Simulation summary

## NaCaAsO$_{4}$ (I-4, tetragonal)
WC results
remark: doubtful
m$_{h}$* (harmonic average over directions): 6.206 m₀